DFT results

Calculations on the indium gallium aluminum nitride In₃GaAlN₅ (No. 160) (-3% (10-10) biaxial strain) with B3LYP yield a calculated Eg (direct) of 1.668 eV, a total energy per atom referenced to zero strain of 23.98 meV/atom and a mean in-plane stress σ∥ (positive = tensile) of -9.332 GPa.